We ran PET-OMat-S (machine-learned potential) on a sheet of Zr2SeS3 (remark: doubtful: the cell and its end members may not have kept one structure) and found that its alloy formation energy referenced to the corresponding ZrS2 and ZrSe2 sheets is 0.705 meV per atom.